DFT results

We ran r2SCAN meta-GGA on the Ti-V-Fe compound Ti₃VFe₂ [P4/mmm] and found that its electric field gradient V_zz at V is 4.64 ×10²¹ V/m², its η_Q(V) is 0.00, its size of the V NMR quadrupolar coupling C_Q is 5.84 MHz, its highest NQR transition frequency for V is 1.25 MHz, its electric field gradient V_zz at Fe is -1.77 ×10²¹ V/m² and its η_Q(Fe) is 0.00.
We ran r2SCAN meta-GGA on the Ti-Nb-Au compound TiNbAu₆ [C2/m] and found that its electric field gradient V_zz at Ti is 3.32 ×10²¹ V/m², its η_Q(Ti) is 0.04, its size of the Ti NMR quadrupolar coupling C_Q is 19.8 MHz, its highest NQR transition frequency for Ti is 4.25 MHz, its electric field gradient V_zz at Nb is 6.74 ×10²¹ V/m² and its η_Q(Nb) is 0.08.
We ran r2SCAN meta-GGA on VNi2Al5 [I4/mmm] and found that its electric field gradient V_zz at V is -1.36 ×10²¹ V/m², its η_Q(V) is 0.00, its size of the V NMR quadrupolar coupling C_Q is 1.72 MHz, its highest NQR transition frequency for V is 0.368 MHz, its electric field gradient V_zz at Ni is 1.79 ×10²¹ V/m² and its η_Q(Ni) is 0.00.
When AgNI [P2₁/c] is calculated with r²SCAN+rVV10, the electric field gradient V_zz at I is 16.7 ×10²¹ V/m², the η_Q(I) is 0.93, the size of the I NMR quadrupolar coupling C_Q is 278 MHz and the highest NQR transition frequency for I is 74.4 MHz.
When the Sr-Hg-Pb compound SrHgPb [P6₃mc] is calculated with r2SCAN meta-GGA, the electric field gradient V_zz at Sr is 0.91 ×10²¹ V/m², the η_Q(Sr) is 0.00, the size of the Sr NMR quadrupolar coupling C_Q is 6.73 MHz, the highest NQR transition frequency for Sr is 1.12 MHz, the electric field gradient V_zz at Pb is 2.53 ×10²¹ V/m² and the η_Q(Pb) is 0.00.
We ran r2SCAN meta-GGA on the strontium europium technetium hydride SrEuTcH₆ [F4̄3m] and found that its electric field gradient V_zz at H is 0.74 ×10²¹ V/m², its η_Q(H) is 0.18, its size of the H NMR quadrupolar coupling C_Q is 0.051 MHz and its highest NQR transition frequency for H is 0.041 MHz.
We ran r2SCAN meta-GGA on Li2PbGeO4 [Pmn21] and found that its electric field gradient V_zz at Ge is 3.47 ×10²¹ V/m², its η_Q(Ge) is 0.28, its size of the Ge NMR quadrupolar coupling C_Q is 16.5 MHz and its highest NQR transition frequency for Ge is 2.73 MHz.
We ran r²SCAN+rVV10 on LiTl₂BSe₄ [I4̄] and found that its electric field gradient V_zz at Li is 0.126 ×10²¹ V/m², its η_Q(Li) is 0.00, its size of the Li NMR quadrupolar coupling C_Q is 0.122 MHz, its highest NQR transition frequency for Li is 0.061 MHz, its electric field gradient V_zz at B is 0.08 ×10²¹ V/m² and its η_Q(B) is 0.00.
We ran r2SCAN meta-GGA on the tungsten cobalt boride WCo₁₀B₃ [Fm3̄m] and found that its electric field gradient V_zz at W is 0.00 ×10²¹ V/m², its electric field gradient V_zz at B is 0.19 ×10²¹ V/m², its η_Q(B) is 0.00, its size of the B NMR quadrupolar coupling C_Q is 0.184 MHz and its highest NQR transition frequency for B is 0.092 MHz.
When the Ti-Ni-Ir compound Ti₃Ni₂Ir₂ [C2/m] is calculated with r2SCAN meta-GGA, the electric field gradient V_zz at Ni is -1.44 ×10²¹ V/m², the η_Q(Ni) is 0.36, the size of the Ni NMR quadrupolar coupling C_Q is 5.65 MHz and the highest NQR transition frequency for Ni is 2.89 MHz.
We ran r2SCAN meta-GGA on K₂Y(CO₃)(PO₄) [P2₁/m] and found that its electric field gradient V_zz at K is -1.27 ×10²¹ V/m², its η_Q(K) is 0.22, its size of the K NMR quadrupolar coupling C_Q is 1.86 MHz, its highest NQR transition frequency for K is 0.936 MHz, its electric field gradient V_zz at Y is 3.55 ×10²¹ V/m² and its η_Q(Y) is 0.33.
When the francium plutonium oxide FrPuO₄ [P4/mmm] is calculated with r²SCAN+U, the electric field gradient V_zz at Fr is -1.78 ×10²¹ V/m² and the η_Q(Fr) is 0.00.